Task: estimate the DFT-r2SCAN result for the (101) surface of orthorhombic iron pernitride (FeN₂) (Pnnm, no. 58) (N termination above Fe).
Answer: surface energy 1.01 J/m^2

Task: estimate the r²SCAN+rVV10 result for an orthorhombic Ba₃LaTe₄(110) slab (Cmmm, no. 65) (a half layer of Ba termination above 2 Te).
Answer: surface energy 0.83 J/m^2